Calculated properties

Mg3Rh2Ga9 (Immm) / r²SCAN / plasma frequency ωp 4.66 eV / vF,rms 7.15 ×10⁵ m/s / ρ0λ product 17.6 ×10⁻¹⁶ Ω m² / lowest plasma frequency ωp 3.52 eV / largest principal plasma frequency 6.09 eV / resistivity–mean free path product along the best axis 10.6 ×10⁻¹⁶ Ω m²
TlK2Cs3F6 (#12) / r²SCAN / electron effective mass along [001] 0.52 m0 / effective electron mass in the b direction 0.81 m0 / effective electron mass along a* 7.6 m0
PdRhLa (#74) / r²SCAN / shear modulus μ 34.8 GPa / Young's modulus 96.0 GPa / lateral contraction ratio ν 0.38 / density 10 g/cm^3 / B 131 GPa / universal anisotropy index (5G_V/GR + KV/KR − 6) 0.82
Bi3AsSe2 (#15) / r2SCAN+rVV10 / L* value 90 / a* -1 / CIE b* -1 / C*ab 1
Ni3VTi4 (#123) / r²SCAN / volume 13.9 Å³/atom
V2H (C2/m) / r²SCAN / reflectance at a wavelength of 450 nm 55 % / reflectance at a wavelength of 550 nm 55 % / reflectance at a wavelength of 633 nm 55 % / reflectance at a wavelength of 650 nm 55 %
Pd3Sr2P3 (#71) / r²SCAN / absorption cross section per particle volume (C_abs/V) for a small sphere immersed in water, 400 to 700 nm 17 μm²/μm³ / absorption cross section per particle volume (C_abs/V) for a small sphere immersed in water, 700 to 1350 nm 9.9 μm²/μm³
FeTeS (#31) / r²SCAN / ∂Eg/∂p -1.9 meV/GPa / calculated band-gap deformation potential dE_g/d ln V 0.22 eV / calculated volume deformation potential of the minimum direct band gap -1.12 eV / B 116 GPa